| Compound | Space group | System | Theory | Remark | Result |
|---|---|---|---|---|---|
| free-standing HfO2 slab (parent phase: polar orthorhombic Pca21, orientation: (001), cation layers: 12) | - | polar along c, 1×2 lateral cell, O²⁻ excess on the positive face and equal deficit on the negative face, each 1 per 52 Å² | r2SCAN+rVV10 | the same calculation in HSE06 missed its lab check; the k-mesh can miss a band edge | ionisation energy from the bulk band edge (polarisation's positive face) 7.79 eV; ionization energy from the bulk VBM at the negative polar surface 7.74 eV |
| heavily Al-doped 4H-SiC (P6_3mc) with 2.78% substitution on the Si sublattice (1.3×10²¹ cm⁻³) | - | periodic array of neutral dopants, site beside 4 C (hexagonal), at the undoped r2SCAN lattice, site symmetry 3m | DFT (r2SCAN) | not checked against measurements; another form is close in energy, and other methods may prefer it | stress-free strain along c 0.227 %; stress-free strain perpendicular to c 0.121 %; (Δa/a)/N_dopant 1.16 Å^3; calculated band gap change due to dopant-induced lattice strain alone -0.005 eV |
| amorphous Si3N4 film surface with NH2 and NH site densities of 4.3 and 4.3 nm⁻², respectively | - | reaction [C5H7O2]* + Mo(C6H6)2 → [C5H7O2]Mo(C6H6)* + C6H6 at a full inhibitor layer of acetylacetone (enol) (bound by Hacac + NH2* → C5H7O2* + NH3; 3.4 per nm²), 1.16 nm² slab cell, gas phase at 10 Pa | transition-state theory on rev-vdW-DF2//r2SCAN+rVV10 | not checked against measurements; a structure isn't fully relaxed; from a constrained structure, not a true saddle; its edge-sharing tetrahedra may be unusually reactive; one patch of a glass that a learned potential made; the slab has a lower form; the top may be a constrained point on the way into the layer; with estimated vibrations | log10 of the reactive sticking probability at 250 °C -15.7 |
| Zr(NEtMe)4 adsorbed on Si(110), with one H on each top Si atom | - | adsorbed as the whole molecule, 0.60 per square nanometre | RPBE-D3//r2SCAN+rVV10 | not checked against measurements | adsorption energy, negative when adsorption is favourable -0.66 eV |
| wurtzite Al0.67Sc0.33N with Zn on 8.33% of the cation sites and Hf on 8.33% of the cation sites | - | stress-free, one quasi-random Al24Sc16Hf4Zn4N48 cell | DFT-PBEsol | the same calculation in r2SCAN+rVV10 missed its lab check | optical dielectric constant normal to the c-axis 5.87; ε∞,∥ 6.33 |
| Si2N2O | Cmc21 | N on O's site, charge +1, spin 1, about Cs symmetry, nucleus: Si with 1 O at 1.62 Å and 3 N at 1.71 to 1.74 Å, 3.57 Å from the atom with the most spin, mean of 2 alike | hybrid DFT (HSE06) | HSE06, which gave the structure, may spread the hole too far; the isotropic part lacks core polarization | ²⁹Si A-tensor principal component of least magnitude 1.28 MHz; ²⁹Si principal hyperfine coupling constant (intermediate in magnitude) 1.97 MHz; largest-magnitude principal component of A(²⁹Si) 2.11 MHz |
| P replacing Si at the (103)[010] STGB in C11b WSi2 | - | 1.00 nm² per solute atom | RPBE | not checked against measurements | Δ(2γ_int) per solute atom in the Rice-Wang model, solute in the as-cleaved position (negative = embrittling) -0.68 eV |
| aluminum nitride | - | Mn interstitial (Mn_i), in the q = +1 charge state | DFT (r2SCAN) | - | smallest eigenvalue of the on-site force-constant matrix of Mn 18.3 eV/Å²; Mn self-force constant in the principal direction of intermediate stiffness 32.6 eV/Å²; Mn self-force constant along the stiffest principal axis 32.6 eV/Å² |
| Ti(CH3)2Cp2 adsorbed on Si-terminated C49-TiSi2(021) (axes a < c < b) | - | - | rev-vdW-DF2 | this method missed its lab check | surface binding energy of the adsorbate, Eb (negative if bound) -1.26 eV; ΔEf (vs. Ti(s), CH4(g), H2(g)) 10.20 eV |
| bare Mo(110) | - | ordered monolayer of the alkyne C12H5F17 (R-C≡CH → RCC* + ½ H2, R = 1H,1H,2H,2H-perfluorodecyl), 2.86 molecules per nm², 1 per cell | BEEF-vdW on rev-vdW-DF2 geometries | not checked against measurements | average reaction energy per adsorbate (uncoated surface and gas as reference, negative = favourable) -3.80 eV; Φ_bare 4.79 eV |
| ruthenium metal | P6_3/mmc, No. 194 | relaxed [0001] tensile loading at a fixed hydrostatic pressure of 4 GPa, with the pressurized crystal as the stress and strain reference | DFT (r2SCAN) | past the first instability in r2SCAN | enthalpy per atom at 10% tensile strain relative to zero strain 208.4 meV/atom; enthalpy per atom at 12.5% tensile strain relative to zero strain 307.3 meV/atom; enthalpy per atom at 15% tensile strain relative to zero strain 414.8 meV/atom; enthalpy per atom at 17.5% tensile strain relative to zero strain 525.2 meV/atom; enthalpy per atom at 20% tensile strain relative to zero strain 634.5 meV/atom; enthalpy per atom at 22.5% tensile strain relative to zero strain 741.4 meV/atom |
| zinc-blende InSb | F-43m | interstitial Cl, with the pure elements as reservoirs | r2SCAN+rVV10 with HSE06 band edges | an unsure finite-size correction; a lower state may be missing; not checked against measurements | ΔHf (EF = E_VBM + Eg/2) -0.16 eV; q minimizing the formation energy E_f(q) at EF = Eg/2 above the VBM 1 e |
| hafnon (hafnium orthosilicate) | - | Ge incorporated on the Hf sublattice (Ge_Hf), minimum-energy configuration at every charge state | HSEsol | not checked against measurements | lowest eigenvalue of the elastic dipole tensor in charge state 0 (positive for lattice expansion) -18.5 eV; intermediate principal elastic dipole component, charge 0 (sign convention: positive = expansive) -14.8 eV; P1 in the 0 charge state (elastic dipole principal values ordered P1 ≥ P2 ≥ P3, positive for dilatation of the crystal) -1.2 eV |
| transition state of the gas-phase ligand exchange Pt(acac)2 + AlCl3 → Pt(acac)Cl + Al(acac)Cl2 | - | singlet path; acac: acetylacetonate | ωB97X-D3(BJ) | - | breaking Pt–O bond length 1.98 angstrom; order of the breaking platinum-oxygen bond from Mayer analysis 0.79; breaking Al–Cl bond length 2.35 angstrom; order of the breaking aluminum-chlorine bond from Mayer analysis 0.73; bond-forming Pt···Cl distance 2.65 angstrom; Pt–Cl Mayer bond order (forming bond) 0.37 |
| atomic N on the Si-terminated hexagonal MoSi2(10-11) surface | - | 1.4 N atoms per nm², energetically preferred site | rev-vdW-DF2 | - | height of N relative to the top atomic plane of the clean surface 0.44 angstrom; shortest d(N–Si) 1.77 angstrom; shortest d(N–Mo) 2.11 angstrom; atoms-in-molecules (AIM) charge of nitrogen -1.86 e |
| dissociative ionization of gaseous Mo(NH2)3 to Mo(NH2)2⁺ + NH2 + 2e⁻ by electron impact | - | - | ωB97M-V//ωB97X-D3(BJ) | not checked against measurements | 0 K thermochemical threshold energy 10.44 eV |
| the reaction Rh(CH2CHCH2)3* + H* → Rh(CH2CHCH2)2* + CH3CHCH2* on Al/Rh-terminated RhAl(110) | - | - | harmonic transition-state theory on optB88-vdW//rev-vdW-DF2 | the same calculation in rev-vdW-DF2 missed its lab check on barriers; the saddle is only one stage's, and another may be higher; DFT didn't follow the whole path | log10 of the forward rate constant in s⁻¹ at 200 °C, per site at unit coverages 5.5; log10 of the forward rate constant in s⁻¹ at 300 °C, per site at unit coverages 6.9; log10 of the forward rate constant in s⁻¹ at 400 °C, per site at unit coverages 7.9; 300 °C reverse rate constant per site at unit coverages, log10(k/s⁻¹) -11.4 |
| Gd-doped monoclinic HfO2 (P21/c) with Gd on 6.25% of cation sites and charge-compensating vacancies on 1.56% of O sites | - | epitaxially strained to the (111) plane of the polar phase at -2% biaxial strain, in its own lowest-energy orientation, single Hf30Gd2O63 SQS | HSE06 on r2SCAN+rVV10 geometries | not checked against measurements; the monoclinic phase is strongly distorted; 4f levels left out | calculated band-gap energy (counting any defect levels) 5.61 eV |
| BaRhGe3 | I4mm, No. 107 | r2SCAN lattice parameters and atomic positions | HSE06 + Boltzmann transport with a constant relaxation time | the same calculation in r2SCAN missed its lab check on Hall coefficients for a constant mean free path; a component's sign depends on the scattering that is assumed | low-field Hall coefficient R0 for H ∥ a at T = 295 K 2.67 ×10⁻¹⁰ m³/C; low-field ordinary Hall coefficient RH at 295 K for B ∥ c 2.39 ×10⁻¹⁰ m³/C; direction-averaged ordinary low-field Hall coefficient RH at 295 K (negative for electrons) 2.58 ×10⁻¹⁰ m³/C |
| gallium(III) nitride | - | Cd incorporated on the Ga sublattice (Cd_Ga), spin magnetic moments of 1 and 0 μB in charge states 0 and -1, respectively | HISS | such barriers missed their lab check, and real ones can be far lower | classical electron capture barrier at charge 0 from the configuration coordinate diagram 2.11 eV; non-radiative hole-capture barrier by Marcus theory, starting from charge state -1 0.01 eV |
| gas-phase reaction Mo(tBu)F5 → MoF5 + tBu | - | - | ωB97M-V//PBE0-D3(BJ) | unsure, as CCSD(T) disagrees | ΔH_diss(298 K) of the bond 88.4 kJ/mol; free energy change ΔG for the reaction at 298 K, 1 bar 25 kJ/mol; free energy change ΔG for the reaction at 500 K, 1 bar -18 kJ/mol; free energy change ΔG for the reaction at 700 K, 1 bar -59 kJ/mol |
| gas-phase ion-pair formation e⁻ + NHtBu → (CH3)2CNH⁺ + CH3⁻ + e⁻ | - | parent molecule: tert-butylaminyl radical | PBE0-D3(BJ)//ωB97X-D3(BJ) | not checked against measurements | 0 K thermochemical threshold energy 9.62 eV |
| gallium(III) arsenide | - | Cr interstitial (Cr_i), dopant-favourable growth limit, μ_Cr − μ_Cr(elemental) = -0.07 eV | r2SCAN with HSE06 band edges | a lower state may be missing; the defect may not keep this charge in a larger cell; an unsure finite-size correction; not checked against measurements | defect formation energy of the +3 charge state for EF at the valence band edge 1.97 eV |
| HI* on Co/Si-terminated CoSi2(110) | - | - | optB88-vdW//rev-vdW-DF2 | the same calculation in rev-vdW-DF2 missed its lab check; some starts fell apart, so it may be short-lived | surface binding energy of the adsorbate, Eb (negative if bound) -0.57 eV |